When a 4-atom Ta cluster on bare β-Si3N4(0001) (lowest heaped or upright form) is calculated with r2SCAN+rVV10 (remark: an atom lies within the surface; the surface is metastable, as it has a lower form), the shortest Ta-Ta distance in the cluster is 2.62 Å, the shortest adsorbate–N(surface) distance is 2.12 Å, the Q$_{Bader}$ of the cluster is 3.49 e, the sum of the Hirshfeld spin moments of the cluster atoms is 1.6 μB and the cluster/support interaction energy with the isolated cluster kept at its adsorbed geometry (positive for attraction) is 15.74 eV.